Simulation summary

| formula | space group | system | theory | remark | result |
|---|---|---|---|---|---|
| Zr2TaNbNi4Ge8 | I4mm, No. 107 | - | r²SCAN | - | formation energy -0.45 eV/atom |
| CuInSnTe2Se2 | P1 | - | PBEsol | - | energy of mixing from CuInSnTe4 and CuInSnSe4 in the I-4 structure 4.626 meV/atom |
| V5Pd | C2/m | Ag substituting for Pd, 1 in 4 | r²SCAN | - | lattice constant a 4.395 Å; lattice constant b 12.27 Å; lattice constant c 3.011 Å; mean distance from the doped site to its 14 nearest neighbours 2.816 Å; change in volume per atom 0.768 % |
| Ba3MnSn2O9 | P-3m1, No. 164 | Pb substitutional on Sn (Pb_Sn), on 1 of 4 sublattice sites | WC | - | net spin moment of the cell 6 μB; largest spin moment on one atom 2.604 μB |
| CaLaAsSe | R3m | (11-20) surface, 6.4 Å film | HSE06 | - | mean distance to the nearest neighbour 2.920 Å; distance between the film's outermost nuclei 4.432 Å; shortest distance between two atoms 2.844 Å |
| Ca2PtPd | Fm-3m, No. 225 | - | PBEsol | - | density of states within about 0.2 eV of the Fermi level 0.245 states/eV per atom; mean Fermi velocity 5.363 10⁵ m/s |
| Rh3CoGa4 | P4/mmm, No. 123 | - | PBEsol+DMFT | - | largest lasting moment of a d shell in the paramagnet 0.330 μB; largest instantaneous moment of a d shell 1.414 μB |
| Ruddlesden-Popper Ba2SnO4 | I4/mmm | (100) surface, 4.2 Å film | MS1 | - | electron affinity 1.64 eV |
| Ni5Cu4 | I4/mmm, No. 139 | - | MACE-MPA-0 (machine-learned potential) | - | bulk modulus 162 GPa |
| NbSe5 | Cmcm, No. 63 | 2D slab, thickness 1 layer | HSE06+D3(BJ) | doubtful | work function 4.33 eV |
| In4AlP4Sb(11-20) surface | Cm, No. 8 | film thickness 8.4 Å | r2SCAN+D3(BJ) | - | ionization potential 5.26 eV |
| MgCdHg2S4 | I-42m, No. 121 | - | r2SCAN0 | - | volume 24.6 Å³/atom |
| MgLa3Bi5 | P63/mcm | Cd substituting for Mg, 1 in 4 | HSE06 | - | density of states within about 0.4 eV of the Fermi level 0.506 states/eV per atom |
| Hf3Ti2Ge3 | P63/mcm, No. 193 | Sn substitutional on Ge (Sn_Ge), on 1 of 12 sublattice sites | SevenNet-0 (machine-learned potential) | - | substitution energy 0.97 eV |
| YSc2Hf3N6(0 1 0) surface | C2/m, No. 12 | film thickness 4.8 Å | r²SCAN | - | density of states within about 0.2 eV of the Fermi level 0.496 states/eV per atom |
| CaCu2O3 | Pmmn, No. 59 | Ni substitutional on Ca (Ni_Ca), on 1 of 8 sublattice sites | HSE06 | doubtful | substitution energy -4.53 eV |
| Ti5Si2N3 | Immm, No. 71 | - | PET-MAD-S 1.6 (machine-learned potential) | - | volume 12.1 Å³/atom |
| FePd2Pt2 | Cm, No. 8 | - | MACE-MPA-0 (machine-learned potential) | - | formation energy -0.13 eV/atom |
| Sc6PtSe5 | C2/m | neutral Se vacancy (site 3 of 3), 36-atom cell, from the pure elements | MACE-MPA-0 (machine-learned potential) | - | formation energy 3.83 eV |
| DyPd2Sn | Fm-3m, No. 225 | Ga substitutional on Sn (Ga_Sn), on 1 of 8 sublattice sites | PBEsol | - | lattice constant a 6.671 Å; mean distance from the doped site to its 8 nearest neighbours 2.803 Å; change in volume per atom -0.821 % |
| ordered Cd0.8Zn0.2Se(11-20) surface | R3m, No. 160 | film thickness 6.3 Å | r2SCAN+D3(BJ) | - | electron affinity 3.96 eV |
| MoIr | - | (110) film, about 10 Å thick ({100} on the underlying cubic axes) | HSEsol | - | density of states within about 0.2 eV of the Fermi level 0.652 states/eV per atom |
| Pd4BiAs3 | Imm2 | (010) surface, 18.0 Å film | HSE06 | - | calculated band gap 0.00 eV |
| 3R-CuAlO2 | - | Ru substitutional on Al (Ru_Al), on 1 of 7 sublattice sites | PBEsol | doubtful | calculated widest gap near the Fermi level 1.169 eV |
| SrSnGeO5 | C2/c, No. 15 | - | HSE06 | - | calculated widest gap near the Fermi level 4.320 eV; calculated gap between filled and empty levels 4.320 eV |
| Au2SeSO8 | P-4 | - | r²SCAN | - | density 6.272 g/cm³; mean distance to the nearest neighbour 1.667 Å; lattice constant a 6.136 Å; lattice constant c 4.451 Å; mean distance from S to its 4 nearest neighbours 1.484 Å; mean distance from Se to its 4 nearest neighbours 1.668 Å |
| TaAsTe | Immm, No. 71 | - | r²SCAN | - | lattice constant a 3.660 Å; lattice constant b 5.389 Å; lattice constant c 12.90 Å; density 10.01 g/cm³; mean distance to the nearest neighbour 2.766 Å; shortest distance between two atoms 2.681 Å |
| Y2Pd5Si2 | P4/mmm | neutral Ar interstitial, 36-atom cell, from the pure elements | HSE06 | doubtful: it includes the strain energy of another functional's geometry | formation energy 7.96 eV |
| cubic Laves phase CaRh2 | - | Mg substitutional on Ca (Mg_Ca), on 1 of 8 sublattice sites | PBEsol | doubtful | substitution energy 0.40 eV |
| Al4N3P | P3m1, No. 156 | - | PBEsol | - | calculated band gap 0.00 eV |
| Hf4AuZnC2 | P-6m2 | (11-20) surface, 8.1 Å film | HSE12s | doubtful: it includes the strain energy of another functional's geometry | surface energy 2.10 J/m2 |
| Cu2SnCl6 | R-3, No. 148 | 2D slab, 2-layer | LDA | - | electron affinity 5.36 eV |